Computed values

cubic BCu2Pd6 in Fm-3m, biaxially strained by +3% in the (001) plane by r2SCAN+rVV10 → DOS within ~0.2 eV of EF 0.466 states/eV per atom